{"compound": "gaseous FeCl(CO)3", "system": "name: tricarbonylchloroiron", "method": "ωB97X-D3(BJ)", "remark": "a ground state's spin is unsure", "Hirshfeld spin population per carbonyl ligand (minimum value)": -0.07, "maximum Hirshfeld spin population on a single CO ligand": -0.02}
{"compound": "gas-phase GaF2Br fragmenting into GaF2 and atomic bromine", "method": "CCSD(T)//ωB97X-D3(BJ)", "remark": "not checked against measurements", "bond dissociation energy (BDE) at 0 K [eV]": 3.60}
{"compound": "SiOCH-like methylated a-SiO2 (2.8 Si-CH3/nm², 1.4 OH/nm²) after MoOCl4 has reacted with surface O-H to give surface O-MoOCl3 and release HCl", "system": "reaction MoOCl3* + H2 → MoHCl3(OH)*, slab cell with a surface area of 1.45 nm²", "method": "ωB97M-V//r2SCAN+rVV10", "remark": "not checked against measurements; one patch of a glass that a learned potential made; the reference surface relaxed to a lower form; the slab may have a lower form", "surface reaction barrier starting from the adsorbed state [eV]": 2.26, "apparent barrier (transition state vs. separated reactants) [eV]": 2.17, "reaction energy with the products still adsorbed and the surface annealed, referenced to the separated reactants [eV]": 0.57}
{"compound": "InGaZnO4 (amorphous, quench rate = 270 K/ps)", "system": "Ga atom (bonded to 5 O; 3.37 Å from the defect) at an O vacancy (charge 0; the missing O was bonded to 2 In and 1 Ga; nearest metals In at 1.7 Å, In at 2.1 Å, Ga at 2.4 Å, Ga at 3.1 Å and Ga at 3.4 Å)", "method": "DFT-r2SCAN", "remark": "such values missed their lab check; a learned potential made the glass; the structure isn't a minimum in HSE06", "⁷¹Ga quadrupolar coupling constant C_Q [MHz]": 12.3, "quadrupolar asymmetry parameter η_Q": 0.35}
{"compound": "amorphous ternary oxide containing indium and zinc in a mole ratio of 2 to 1", "system": "O atom (bonded to 2 In and 2 Zn; 2.78 Å from the defect) at an O vacancy holding two H (charge +2; as one H on metal and a hydroxyl; the missing O was bonded to 2 In and 2 Zn; nearest metals In at 2.0 Å, Zn at 2.1 Å, In at 2.7 Å, Zn at 3.3 Å and Zn at 3.4 Å)", "method": "HSE06 on r2SCAN geometries", "remark": "such values missed their lab check; a learned potential made the glass", "¹⁷O quadrupolar coupling constant C_Q [MHz]": -2.27}
{"compound": "amorphous In-Zn oxide (In:Zn = 5:1)", "system": "O atom (bonded to 4 In at 2.11 to 2.25 Å), defect-free, quenched sample 2", "method": "LAK on r2SCAN geometries", "remark": "such values missed their lab check; a learned potential made the glass", "¹⁷O quadrupolar coupling constant C_Q [MHz]": 1.27}
{"compound": "gas-phase dissociation BMeCl → BMe + Cl", "method": "CCSD(T)//ωB97X-D3(BJ)", "remark": "not checked against measurements", "bond dissociation energy (BDE) at 0 K [eV]": 3.93}
{"compound": "amorphous Al2O3 with 7.2 OH per 100 Å² of surface", "system": "reaction Mo(MeCp)(CO)2(NO) → Mo(MeCp)(CO)(NO)* + CO (Mo(MeCp)(CO)2(NO) = dicarbonyl(methylcyclopentadienyl)(nitrosyl)molybdenum) at a full inhibitor layer of (dimethylamino)trimethylsilane (bound by SiMe3(NMe2) + H* → SiC3H9* + C2H7N; 2.7 per nm²), slab cell with a surface area of 1.11 nm²", "method": "r2SCAN+rVV10", "remark": "an unconfirmed saddle; one patch of a glass that a learned potential made; the slab has a lower form", "Mo–O distance of the forming or breaking bond in the activated complex [Å]": 2.51, "Mo–C distance of the forming or breaking bond in the activated complex [Å]": 3.01}
{"compound": "gas-phase dissociative electron attachment e⁻ + Ni(MeCp)F → Ni(MeCp) + F⁻", "method": "ωB97M-V//ωB97X-D3(BJ)", "remark": "not checked against measurements", "E_th (thermochemical, 0 K) [eV]": 1.85}
{"compound": "2×1-reconstructed Si(100) with both atoms of each dimer terminated by one H apiece", "system": "TiBr4 adsorbed, A = 1.18 nm², P = 10 Pa", "method": "transition-state theory on r2SCAN+rVV10", "remark": "not checked against measurements", "common logarithm of the fraction of sites occupied by the intact molecule at equilibrium at 250 °C, disregarding reactions": -9.9}
{"compound": "gaseous SiF2(OiPr)", "system": "name: difluoro(isopropoxo)silicon", "method": "binary-encounter-Bethe (BEB) theory on Hartree-Fock orbitals with an ωB97M-V threshold", "remark": "not checked against measurements", "total ionization cross section at an incident electron energy of 70 eV [Å²]": 12.6, "total ionization cross section at an incident electron energy of 100 eV [Å²]": 12.8, "total ionization cross section at an incident electron energy of 200 eV [Å²]": 10.8, "total ionization cross section at an incident electron energy of 500 eV [Å²]": 6.68, "total ionization cross section at an incident electron energy of 1000 eV [Å²]": 4.14}
{"compound": "a-InGaZnO (In:Ga:Zn = 2:1:2)", "system": "O atom (bonded to 2 In and 2 Zn at 1.95 to 2.31 Å), sample 4, generated by quenching, no defect introduced", "method": "LAK on r2SCAN geometries", "remark": "such values missed their lab check; a learned potential made the glass", "¹⁷O quadrupolar coupling constant C_Q [MHz]": 3.27}